According to LDA, tetragonal FeTe has a density of states N(E) averaged over approximately E_F ± 0.2 eV of 0.874 states/eV per atom, an average v_F of 2.576 10⁵ m/s, an electron spin polarization in an energy window around E_F of -6.62 % and a maximum site-projected spin moment of 1.866 μB. As measured, it has an ordered moment of 2 μB (for Fe, approximate, slightly off-stoichiometric).
At the PBE level, the TiTaGe2Si2 (100) surface in C2 (8.6-Å-thick slab) shows a density of states N(E) averaged over approximately E_F ± 0.2 eV of 0.564 states/eV per atom.
At the PBEsol level, Nb2C in P-3m1 shows a density of states N(E) averaged over approximately E_F ± 0.2 eV of 0.480 states/eV per atom.
According to LDA, the Y3Au2 (100) surface in P4/mbm (12.1-Å-thick slab) has a density of states N(E) averaged over approximately E_F ± 0.2 eV of 1.153 states/eV per atom.
At the PBE level, the TaCu (10-10) surface in R-3m (4.8-Å-thick slab) shows a density of states N(E) averaged over approximately E_F ± 0.2 eV of 0.884 states/eV per atom.
According to PBE, the rock-salt MnO (110) surface in Fm-3m (6.3-Å-thick slab) (remark: not the ground state) has a density of states N(E) averaged over approximately E_F ± 0.2 eV of 0.560 states/eV per atom, an electron spin polarization in an energy window around E_F of 31.82 % and a maximum site-projected spin moment of 4.388 μB.
At the PBE level, LaYAl6 in P-6m2 shows a density of states N(E) averaged over approximately E_F ± 0.2 eV of 0.333 states/eV per atom.
At the LDA (VWN) level, the (111) surface of La3Sn in Pm-3m (11.7 Å film) shows a density of states N(E) averaged over approximately E_F ± 0.2 eV of 1.445 states/eV per atom.
According to PBEsol, the Ba2N (10-11) surface in R-3m (10.1-Å-thick slab) has a density of states N(E) averaged over approximately E_F ± 0.2 eV of 0.551 states/eV per atom.
At the r²SCAN level, the (11-20) surface of VTaC2 in R-3m (7.7 Å film) shows a density of states N(E) averaged over approximately E_F ± 0.2 eV of 0.552 states/eV per atom.
According to PBEsol, TiTaAl6 in C2/m has a density of states N(E) averaged over approximately E_F ± 0.2 eV of 0.311 states/eV per atom.
According to LDA, the ordered Zr0.5Ti0.5C (110) surface in P4/mmm (6.8-Å-thick slab) has a density of states N(E) averaged over approximately E_F ± 0.2 eV of 0.275 states/eV per atom.
According to WC, C16 Zr2Rh has a density of states N(E) averaged over approximately E_F ± 0.2 eV of 1.370 states/eV per atom.
According to PBEsol, IrNi2Cu in Pmmm has a density of states N(E) averaged over approximately E_F ± 0.2 eV of 1.411 states/eV per atom and an average v_F of 2.042 10⁵ m/s.
According to PBE, the VTaO4 (100) surface in Cmmm (9.9-Å-thick slab) has a density of states N(E) averaged over approximately E_F ± 0.2 eV of 0.403 states/eV per atom, an electron spin polarization in an energy window around E_F of 64.86 % and a maximum site-projected spin moment of 2.204 μB.
According to PBE, the ordered Hf0.5Zr0.5N (110) surface in P4/mmm (4.5-Å-thick slab) has a density of states N(E) averaged over approximately E_F ± 0.2 eV of 0.497 states/eV per atom.
According to optB88-vdW, the W2MoSi6 (110) surface in I4/mmm (6.8-Å-thick slab) has a density of states N(E) averaged over approximately E_F ± 0.2 eV of 0.652 states/eV per atom.
At the r²SCAN level, Pd5AlI2 in I4/mmm shows a density of states N(E) averaged over approximately E_F ± 0.2 eV of 0.373 states/eV per atom.
At the BLYP level, WRh3 in P63/mmc shows a density of states N(E) averaged over approximately E_F ± 0.2 eV of 0.776 states/eV per atom.
At the PBEsol level, a thin film exposing the (100) face of PdAg3 (thickness ≈ 10 Å, Cd substituted for the outermost Pd) shows a density of states N(E) averaged over approximately E_F ± 0.2 eV of 0.348 states/eV per atom.
According to PBE, the TaNbCN (11-20) surface in P3m1 (7.5-Å-thick slab) has a density of states N(E) averaged over approximately E_F ± 0.2 eV of 0.678 states/eV per atom.
According to WC, a thin film exposing the (11-20) face of AuAg (approx. thickness: 9 Å, orientation: {110} (parent cubic basis), substitution: Pd for outermost Ag) has a density of states N(E) averaged over approximately E_F ± 0.2 eV of 0.344 states/eV per atom.
At the r²SCAN level, Ag shows a density of states N(E) averaged over approximately E_F ± 0.2 eV of 0.243 states/eV per atom and an average v_F of 15.13 10⁵ m/s.
According to PW91, the CoPtSi2 (010) surface in Pmc21 (17.7-Å-thick slab) has a density of states N(E) averaged over approximately E_F ± 0.2 eV of 0.294 states/eV per atom.